Relaxed structures from a DFT study of atomic N adsorbed on Si-terminated NbSi2(10-12) precovered with 5.9 N per nm²

They can include metastable forms and reference structures, such as a clean host or a free molecule. Learned potentials proposed many of the starting structures, and made any amorphous part.

A slab (N10Nb27Si60), relaxed in rev-vdW-DF2 with the first 45 atoms held:
97
Lattice="14.3393 0 0 -4.658 10.7008 0 0 0 22.5" pbc="T T F"
Si 10.837 1.617 6
Si 6.56 2.243 6.037
Si -0.275 5.184 6
Si 9.787 5.81 6.037
Si 2.952 8.751 6
Si -1.325 9.377 6.037
Si 13.782 0.504 6.487
Si 2.67 4.071 6.487
Si 5.897 7.638 6.487
Nb 8.364 0.541 6.881
Si 4.105 1.081 6.863
Nb 11.592 4.108 6.881
Si 7.332 4.648 6.863
Nb 0.479 7.674 6.881
Si 10.559 8.215 6.863
Nb 0.284 2.986 7.313
Nb 3.511 6.553 7.313
Nb 6.738 10.12 7.313
Nb 1.702 0.082 7.744
Nb 4.929 3.648 7.744
Nb 8.156 7.215 7.744
Si 9.119 3.031 7.763
Si -1.993 6.598 7.763
Si 1.234 10.165 7.763
Si 12.238 1.901 8.138
Si 1.126 5.468 8.138
Si 4.353 9.035 8.138
Si 6.803 2.023 8.588
Si 2.526 2.649 8.626
Si 10.03 5.59 8.588
Si 5.753 6.216 8.626
Si -1.082 9.157 8.588
Si 8.981 9.783 8.626
Si 9.748 0.911 9.076
Si -1.364 4.478 9.076
Si 1.863 8.045 9.076
Nb 4.331 0.947 9.47
Si 0.071 1.487 9.451
Nb 7.558 4.514 9.47
Si 3.298 5.054 9.451
Nb 10.785 8.081 9.47
Si 6.525 8.621 9.451
Nb 10.589 3.393 9.901
Nb -0.523 6.96 9.901
Nb 2.704 10.526 9.901
Nb 11.981 0.467 10.3
Si 5.102 3.478 10.315
Si 8.328 7.003 10.306
Nb 4.098 7.631 10.291
Si -2.754 10.596 10.322
Nb 0.908 4.05 10.367
Si 8.228 2.29 10.722
Si 0.354 9.381 10.675
Si 11.41 5.843 10.753
Si 9.234 9.596 11.142
Si 2.787 2.434 11.249
Si 12.819 2.986 11.249
Si 5.962 6.01 11.181
Si 1.703 6.62 11.177
Si 4.92 10.139 11.207
Si 5.835 1.385 11.541
Si -2.18 8.38 11.635
Si 9.016 4.88 11.659
Nb 0.374 1.297 12.024
Nb 3.528 4.973 12.042
Nb 6.8 8.445 12.011
Si 10.343 1.951 12.143
Si -0.735 5.442 12.119
Si 2.499 9.149 12.132
Nb 6.621 3.798 12.47
Nb 9.705 7.377 12.469
Nb 3.361 0.16 12.682
Si 11.795 0.19 12.911
Nb 7.929 0.907 12.931
Si 3.985 7.412 12.866
Nb 0.003 8.073 12.875
Si 1.104 4.03 13.046
Si 4.335 2.833 13.224
Nb 11.361 4.234 13.157
N 1.615 0.048 13.397
N 7.983 7.409 13.467
Si -2.288 6.823 13.578
Si 9.878 9.822 13.647
N 13.291 0.538 13.821
N 0.614 2.619 13.82
Si 6.584 6.424 13.757
Si 1.953 6.569 13.774
N 5.409 7.945 13.77
Si 5.168 9.788 13.79
Si 8.996 3.545 13.898
N 2.283 4.887 13.924
N 0.016 9.706 13.926
N 7.499 2.708 14.007
Si 5.633 0.42 14.196
Si -0.976 2.272 14.151
N 4.253 1.501 14.257
N 12.192 3.343 14.628

A slab (N10Nb27Si60), relaxed in rev-vdW-DF2 with the first 45 atoms held:
97
Lattice="14.3393 0 0 -4.658 10.7008 0 0 0 22.5" pbc="T T F"
Si 10.837 1.617 6
Si 6.56 2.243 6.037
Si -0.275 5.184 6
Si 9.787 5.81 6.037
Si 2.952 8.751 6
Si -1.325 9.377 6.037
Si 13.782 0.504 6.487
Si 2.67 4.071 6.487
Si 5.897 7.638 6.487
Nb 8.364 0.541 6.881
Si 4.105 1.081 6.863
Nb 11.592 4.108 6.881
Si 7.332 4.648 6.863
Nb 0.479 7.674 6.881
Si 10.559 8.215 6.863
Nb 0.284 2.986 7.313
Nb 3.511 6.553 7.313
Nb 6.738 10.12 7.313
Nb 1.702 0.082 7.744
Nb 4.929 3.648 7.744
Nb 8.156 7.215 7.744
Si 9.119 3.031 7.763
Si -1.993 6.598 7.763
Si 1.234 10.165 7.763
Si 12.238 1.901 8.138
Si 1.126 5.468 8.138
Si 4.353 9.035 8.138
Si 6.803 2.023 8.588
Si 2.526 2.649 8.626
Si 10.03 5.59 8.588
Si 5.753 6.216 8.626
Si -1.082 9.157 8.588
Si 8.981 9.783 8.626
Si 9.748 0.911 9.076
Si -1.364 4.478 9.076
Si 1.863 8.045 9.076
Nb 4.331 0.947 9.47
Si 0.071 1.487 9.451
Nb 7.558 4.514 9.47
Si 3.298 5.054 9.451
Nb 10.785 8.081 9.47
Si 6.525 8.621 9.451
Nb 10.589 3.393 9.901
Nb -0.523 6.96 9.901
Nb 2.704 10.526 9.901
Nb 11.984 0.465 10.288
Si 5.09 3.464 10.335
Nb 0.887 4.042 10.31
Si 8.355 7.005 10.323
Nb 4.086 7.634 10.331
Si -2.754 10.602 10.333
Si 8.228 2.277 10.716
Si 11.45 5.82 10.686
Si 0.361 9.393 10.654
Si 2.793 2.454 11.206
Si 12.822 3.004 11.217
Si 5.967 6.013 11.23
Si 1.679 6.613 11.172
Si 9.256 9.611 11.182
Si 4.921 10.149 11.216
Si 5.837 1.39 11.526
Si -2.148 8.428 11.608
Si 8.961 4.857 11.655
Nb 0.363 1.365 12.046
Nb 3.489 4.973 12.047
Nb 6.84 8.478 11.991
Si 10.361 1.949 12.146
Si -0.78 5.425 12.056
Si 2.449 9.14 12.168
Nb 6.636 3.762 12.505
Nb 9.785 7.31 12.601
Nb 3.348 0.214 12.69
Si 11.845 0.224 12.889
Nb 7.927 0.883 12.923
Nb 11.197 4.434 12.896
Si 4.085 7.512 12.926
Nb 0.023 8.085 12.868
Si 1.184 4.126 12.97
Si 4.208 2.924 13.302
N 1.611 0.146 13.419
N 8.023 7.452 13.42
N 13.29 0.703 13.775
N 0.528 2.788 13.777
Si 1.686 6.282 13.802
N 5.508 8.068 13.78
Si 5.232 9.893 13.799
Si 9.851 9.97 13.784
Si 13.163 2.579 13.91
N 3.407 6.277 13.868
Si 6.63 6.513 13.866
N -0.018 9.741 13.916
N 7.523 2.721 13.997
Si 9.137 3.289 13.954
N 10.858 6.244 13.996
Si -1.889 6.804 13.975
Si 5.621 0.436 14.184
N 4.267 1.54 14.259

A slab (N10Nb27Si60), relaxed in rev-vdW-DF2 with the first 45 atoms held:
97
Lattice="14.3393 0 0 -4.658 10.7008 0 0 0 22.5" pbc="T T F"
Si 10.837 1.617 6
Si 6.56 2.243 6.037
Si -0.275 5.184 6
Si 9.787 5.81 6.037
Si 2.952 8.751 6
Si -1.325 9.377 6.037
Si 13.782 0.504 6.487
Si 2.67 4.071 6.487
Si 5.897 7.638 6.487
Nb 8.364 0.541 6.881
Si 4.105 1.081 6.863
Nb 11.592 4.108 6.881
Si 7.332 4.648 6.863
Nb 0.479 7.674 6.881
Si 10.559 8.215 6.863
Nb 0.284 2.986 7.313
Nb 3.511 6.553 7.313
Nb 6.738 10.12 7.313
Nb 1.702 0.082 7.744
Nb 4.929 3.648 7.744
Nb 8.156 7.215 7.744
Si 9.119 3.031 7.763
Si -1.993 6.598 7.763
Si 1.234 10.165 7.763
Si 12.238 1.901 8.138
Si 1.126 5.468 8.138
Si 4.353 9.035 8.138
Si 6.803 2.023 8.588
Si 2.526 2.649 8.626
Si 10.03 5.59 8.588
Si 5.753 6.216 8.626
Si -1.082 9.157 8.588
Si 8.981 9.783 8.626
Si 9.748 0.911 9.076
Si -1.364 4.478 9.076
Si 1.863 8.045 9.076
Nb 4.331 0.947 9.47
Si 0.071 1.487 9.451
Nb 7.558 4.514 9.47
Si 3.298 5.054 9.451
Nb 10.785 8.081 9.47
Si 6.525 8.621 9.451
Nb 10.589 3.393 9.901
Nb -0.523 6.96 9.901
Nb 2.704 10.526 9.901
Si 5.125 3.435 10.322
Nb 0.869 4.069 10.295
Si 8.348 7.028 10.34
Nb 4.094 7.593 10.29
Si -2.782 10.611 10.325
Nb 12.011 0.491 10.364
Si 8.226 2.252 10.691
Si 11.467 5.821 10.656
Si 0.344 9.411 10.719
Si 2.73 2.436 11.186
Si 12.814 3.052 11.171
Si 6.008 6.02 11.178
Si 1.69 6.575 11.204
Si 4.932 10.138 11.217
Si 9.227 9.583 11.257
Si -2.047 8.519 11.529
Si 8.954 4.849 11.624
Si 5.737 1.283 11.652
Nb 0.303 1.411 12.03
Nb 3.563 4.874 11.995
Si 10.342 1.886 12.098
Si -0.733 5.572 12.136
Nb 6.785 8.463 12.055
Si 2.465 9.072 12.149
Nb 3.405 0.217 12.5
Nb 6.519 3.739 12.605
Nb 9.779 7.327 12.697
Nb 7.957 0.87 12.9
Si 0.779 3.836 12.862
Nb 11.148 4.503 12.865
Si 3.897 7.297 12.893
Nb 0.037 8.015 12.918
Si 12.198 0.464 13.035
Si -3.567 9.998 13.229
N 4.751 3.839 13.428
N 8.04 7.234 13.428
Si 3.35 2.857 13.769
Si -1.248 3 13.755
N 2.189 4.387 13.771
Si 1.929 6.228 13.787
Si 6.595 6.351 13.757
N 5.352 7.755 13.771
N 6.886 9.835 13.815
N 13.372 1.314 13.923
N 11.098 6.167 13.902
Si 5.192 9.625 13.924
Si 1.223 10.452 13.944
N 7.636 2.663 14
Si 9.187 3.328 13.95
N -0.375 9.848 14.006
Si -2.266 7.563 14.175
N -3.63 8.663 14.255

A slab (N10Nb27Si60), relaxed in rev-vdW-DF2 with the first 45 atoms held:
97
Lattice="14.3393 0 0 -4.658 10.7008 0 0 0 22.5" pbc="T T F"
Si 10.837 1.617 6
Si 6.56 2.243 6.037
Si -0.275 5.184 6
Si 9.787 5.81 6.037
Si 2.952 8.751 6
Si -1.325 9.377 6.037
Si 13.782 0.504 6.487
Si 2.67 4.071 6.487
Si 5.897 7.638 6.487
Nb 8.364 0.541 6.881
Si 4.105 1.081 6.863
Nb 11.592 4.108 6.881
Si 7.332 4.648 6.863
Nb 0.479 7.674 6.881
Si 10.559 8.215 6.863
Nb 0.284 2.986 7.313
Nb 3.511 6.553 7.313
Nb 6.738 10.12 7.313
Nb 1.702 0.082 7.744
Nb 4.929 3.648 7.744
Nb 8.156 7.215 7.744
Si 9.119 3.031 7.763
Si -1.993 6.598 7.763
Si 1.234 10.165 7.763
Si 12.238 1.901 8.138
Si 1.126 5.468 8.138
Si 4.353 9.035 8.138
Si 6.803 2.023 8.588
Si 2.526 2.649 8.626
Si 10.03 5.59 8.588
Si 5.753 6.216 8.626
Si -1.082 9.157 8.588
Si 8.981 9.783 8.626
Si 9.748 0.911 9.076
Si -1.364 4.478 9.076
Si 1.863 8.045 9.076
Nb 4.331 0.947 9.47
Si 0.071 1.487 9.451
Nb 7.558 4.514 9.47
Si 3.298 5.054 9.451
Nb 10.785 8.081 9.47
Si 6.525 8.621 9.451
Nb 10.589 3.393 9.901
Nb -0.523 6.96 9.901
Nb 2.704 10.526 9.901
Nb 11.98 0.46 10.29
Si 5.103 3.478 10.325
Si 8.353 7.003 10.322
Nb 4.096 7.636 10.295
Si -2.764 10.595 10.338
Nb 0.898 4.058 10.364
Si 8.229 2.277 10.719
Si 11.453 5.819 10.691
Si 0.354 9.389 10.656
Si 12.817 3.004 11.216
Si 5.957 6.003 11.186
Si 1.702 6.62 11.171
Si 9.235 9.587 11.178
Si 4.917 10.143 11.205
Si 2.772 2.449 11.257
Si 5.838 1.385 11.528
Si -2.157 8.415 11.622
Si 8.964 4.85 11.652
Nb 3.53 4.979 12.031
Nb 6.79 8.441 11.994
Nb 0.332 1.33 12.055
Si -0.771 5.452 12.097
Si 2.494 9.138 12.136
Si 10.35 1.938 12.15
Nb 6.633 3.784 12.501
Nb 9.747 7.307 12.604
Nb 3.325 0.193 12.694
Si 11.785 0.163 12.892
Nb 7.922 0.881 12.918
Nb 11.183 4.438 12.9
Si 4.008 7.403 12.862
Nb 0.036 8.069 12.866
Si 1.084 4.032 13.035
Si 4.318 2.865 13.226
N 1.587 0.101 13.426
N 7.979 7.405 13.426
N 13.238 0.622 13.772
N 0.431 2.7 13.815
Si 6.577 6.425 13.768
Si 1.982 6.569 13.755
N 5.417 7.955 13.77
Si 5.159 9.796 13.787
Si 9.823 9.917 13.756
Si 13.077 2.489 13.925
Si 9.109 3.312 13.948
N 2.259 4.882 13.923
N -0.015 9.735 13.901
N 7.509 2.714 14.007
N 10.864 6.23 14.001
Si -1.924 6.892 13.951
Si 5.62 0.429 14.175
N 4.256 1.529 14.251

A slab (N10Nb27Si60), relaxed in rev-vdW-DF2 with the first 45 atoms held:
97
Lattice="14.3393 0 0 -4.658 10.7008 0 0 0 22.5" pbc="T T F"
Si 10.837 1.617 6
Si 6.56 2.243 6.037
Si -0.275 5.184 6
Si 9.787 5.81 6.037
Si 2.952 8.751 6
Si -1.325 9.377 6.037
Si 13.782 0.504 6.487
Si 2.67 4.071 6.487
Si 5.897 7.638 6.487
Nb 8.364 0.541 6.881
Si 4.105 1.081 6.863
Nb 11.592 4.108 6.881
Si 7.332 4.648 6.863
Nb 0.479 7.674 6.881
Si 10.559 8.215 6.863
Nb 0.284 2.986 7.313
Nb 3.511 6.553 7.313
Nb 6.738 10.12 7.313
Nb 1.702 0.082 7.744
Nb 4.929 3.648 7.744
Nb 8.156 7.215 7.744
Si 9.119 3.031 7.763
Si -1.993 6.598 7.763
Si 1.234 10.165 7.763
Si 12.238 1.901 8.138
Si 1.126 5.468 8.138
Si 4.353 9.035 8.138
Si 6.803 2.023 8.588
Si 2.526 2.649 8.626
Si 10.03 5.59 8.588
Si 5.753 6.216 8.626
Si -1.082 9.157 8.588
Si 8.981 9.783 8.626
Si 9.748 0.911 9.076
Si -1.364 4.478 9.076
Si 1.863 8.045 9.076
Nb 4.331 0.947 9.47
Si 0.071 1.487 9.451
Nb 7.558 4.514 9.47
Si 3.298 5.054 9.451
Nb 10.785 8.081 9.47
Si 6.525 8.621 9.451
Nb 10.589 3.393 9.901
Nb -0.523 6.96 9.901
Nb 2.704 10.526 9.901
Nb 11.973 0.479 10.299
Si 5.088 3.464 10.304
Si 8.311 7.006 10.327
Nb 4.117 7.631 10.324
Si -2.757 10.596 10.328
Nb 0.908 4.054 10.372
Si 8.236 2.265 10.684
Si 11.426 5.842 10.744
Si 0.36 9.381 10.684
Si 2.786 2.437 11.248
Si 12.819 2.998 11.244
Si 5.98 5.982 11.219
Si 1.712 6.632 11.187
Si 9.217 9.6 11.161
Si 4.916 10.142 11.178
Si 5.814 1.359 11.526
Si 9.072 4.891 11.611
Si -2.181 8.386 11.639
Nb 0.372 1.308 12.031
Si 10.364 1.974 12.103
Nb 3.539 4.98 12.057
Si -0.742 5.446 12.128
Nb 6.761 8.436 12.103
Si 2.511 9.133 12.108
Nb 6.625 3.745 12.406
Nb 9.712 7.386 12.466
Nb 3.353 0.166 12.694
Si 11.788 0.207 12.888
Nb 7.918 0.957 12.92
Si 4.084 7.462 12.943
Nb 0.015 8.078 12.882
Si 1.098 4.044 13.052
Nb 11.337 4.253 13.133
Si 4.331 2.811 13.203
N 1.604 0.066 13.41
N 7.957 7.428 13.498
Si 7.062 5.98 13.644
Si -2.297 6.846 13.578
Si 9.864 9.842 13.664
N 13.273 0.565 13.811
N 0.581 2.647 13.832
Si 1.995 6.579 13.76
Si 5.09 9.937 13.76
N 7.758 2.743 13.858
N 2.296 4.889 13.918
N 5.329 8.216 13.853
N 0.006 9.71 13.938
Si 13.325 2.299 14.145
Si 8.77 4.155 14.055
Si 5.624 0.422 14.212
N 4.245 1.506 14.271
N 12.118 3.338 14.618

A slab (N9Nb27Si60), relaxed in rev-vdW-DF2 with the first 45 atoms held:
96
Lattice="14.3393 0 0 -4.658 10.7008 0 0 0 22.5" pbc="T T F"
Si 10.837 1.617 6
Si 6.56 2.243 6.037
Si -0.275 5.184 6
Si 9.787 5.81 6.037
Si 2.952 8.751 6
Si -1.325 9.377 6.037
Si 13.782 0.504 6.487
Si 2.67 4.071 6.487
Si 5.897 7.638 6.487
Nb 8.364 0.541 6.881
Si 4.105 1.081 6.863
Nb 11.592 4.108 6.881
Si 7.332 4.648 6.863
Nb 0.479 7.674 6.881
Si 10.559 8.215 6.863
Nb 0.284 2.986 7.313
Nb 3.511 6.553 7.313
Nb 6.738 10.12 7.313
Nb 1.702 0.082 7.744
Nb 4.929 3.648 7.744
Nb 8.156 7.215 7.744
Si 9.119 3.031 7.763
Si -1.993 6.598 7.763
Si 1.234 10.165 7.763
Si 12.238 1.901 8.138
Si 1.126 5.468 8.138
Si 4.353 9.035 8.138
Si 6.803 2.023 8.588
Si 2.526 2.649 8.626
Si 10.03 5.59 8.588
Si 5.753 6.216 8.626
Si -1.082 9.157 8.588
Si 8.981 9.783 8.626
Si 9.748 0.911 9.076
Si -1.364 4.478 9.076
Si 1.863 8.045 9.076
Nb 4.331 0.947 9.47
Si 0.071 1.487 9.451
Nb 7.558 4.514 9.47
Si 3.298 5.054 9.451
Nb 10.785 8.081 9.47
Si 6.525 8.621 9.451
Nb 10.589 3.393 9.901
Nb -0.523 6.96 9.901
Nb 2.704 10.526 9.901
Nb 11.98 0.464 10.298
Si 5.103 3.46 10.326
Nb 0.892 4.051 10.318
Si 8.349 7.009 10.323
Nb 4.089 7.639 10.306
Si -2.76 10.595 10.335
Si 8.229 2.278 10.718
Si 11.455 5.821 10.689
Si 0.365 9.393 10.655
Si 2.791 2.437 11.202
Si 12.829 3.013 11.216
Si 5.958 5.996 11.188
Si 1.7 6.624 11.185
Si 9.238 9.602 11.192
Si 4.915 10.141 11.212
Si 5.84 1.38 11.527
Si -2.158 8.413 11.619
Si 8.955 4.856 11.657
Nb 0.362 1.369 12.046
Nb 3.518 4.948 11.986
Nb 6.786 8.45 12.002
Si -0.756 5.448 12.097
Si 10.361 1.939 12.158
Si 2.482 9.12 12.164
Nb 6.624 3.774 12.516
Nb 9.745 7.309 12.612
Nb 3.34 0.207 12.689
Si 11.816 0.199 12.92
Nb 7.92 0.88 12.921
Nb 11.2 4.443 12.903
Si 3.93 7.336 12.901
Nb 0.024 8.091 12.865
Si 1.235 4.157 12.976
Si 4.206 2.937 13.295
N 1.602 0.134 13.419
N 7.968 7.41 13.426
Si 1.843 6.388 13.715
N 13.279 0.719 13.777
N 0.555 2.82 13.775
Si 6.575 6.416 13.768
N 5.375 7.914 13.763
Si 5.151 9.771 13.767
Si 9.832 9.975 13.786
Si 13.183 2.602 13.9
Si 9.119 3.323 13.931
N -0.027 9.752 13.912
N 7.523 2.717 14.009
N 10.844 6.246 13.996
Si -1.915 6.849 13.97
Si 5.617 0.444 14.17
N 4.262 1.551 14.246
